Mg5ZnSe3Te3 in P3m1, No. 156 ((11-20) biaxial strain, ε = -1.5%) was studied in HSE06, where its calculated energy gap equals 2.53 eV.
Within r²SCAN, CaAuAs in I41md, No. 109 is found to have a calculated energy gap of 0.00 eV.
Within HSE06, NbPt3 in Pm-3m (+0.75% uniaxial strain along [001]) is found to have a calculated energy gap of 0.00 eV.
Within r2SCAN50, thortveitite-type Sc2Ge2O7 in C2/m, No. 12 (at 9 GPa) is found to have a calculated energy gap of 10.10 eV.
Within WC, Fe3Co2Mn in P-3m1, No. 164 is found to have a calculated energy gap of 0.00 eV.
Within HSE06, Cu3AgCd2Si2S8 in C2, No. 5 is found to have a calculated energy gap of 2.24 eV.
S2As2O9 in P21/c, No. 14 (at 2 GPa) was studied in HSE12, where its calculated energy gap equals 6.45 eV.
Within HSE06+D3, C18H12F4 in P-1, No. 2 is found to have a calculated energy gap of 2.30 eV.